Computed values

Compound & Symmetry & System & Theory & Result \\
\hline
LaLuO3 & Pnma & V on Lu's site & r2SCAN with HSE06 band edges & emission width at 300 K (electron capture at charge +1) 0.68 eV \\
rhombohedral Ba$_{2}$Ta$_{15}$O$_{32}$ & R$\bar{3}$ & neutral vacant barium site (Va$_\text{Ba}$), in the barium-rich limit & r2SCAN meta-GGA & unrelaxed formation energy 4.75 eV; change of net moment 0.0 μB \\
(10$\bar{1}$0) trigonal Ti$_{3}$CrC$_{2}$As$_{2}$ surface & P3m1 & terminated by As (out of TiCrAs) over 2 Ti (out of Ti$_{2}$As) and 2 C and, on the other side, terminated by As (out of Ti$_{2}$As) over TiCr (out of TiCrAs) and 2 C & r2SCAN meta-GGA & mean surface energy 1.63 J/m²; mean tensile surface stress averaged over directions 2.8 N/m \\
monoclinic C$_{2}$H$_{6}$Ag$_{2}$N$_{12}$ & C2/c & - & r2SCAN+rVV10 & layer thickness between outermost nuclei 8.52 Å; layer spacing in the crystal 9.05 Å; shortest contact between layers 2.28 Å \\